Simulation summary

β-BaO$_{2}$H$_{2}$ by BSE on r2SCAN → O K-edge XLD 1.81 Mb, BSE core-exciton binding energy of the first O K-edge peak 0.4 eV
CdSb2O6 (P-31m) by BSE on r2SCAN → O K-edge XLD 1.63 Mb, BSE core-exciton binding energy of the first O K-edge peak -0.8 eV
Sr3Ni2O5 (Immm) by BSE on r2SCAN → O K-edge XLD 2.87 Mb, BSE core-exciton binding energy of the first O K-edge peak 0.8 eV
MgZn7O8 (P3m1) by BSE on r2SCAN → O K-edge XLD 0.77 Mb, BSE core-exciton binding energy of the first O K-edge peak -2.4 eV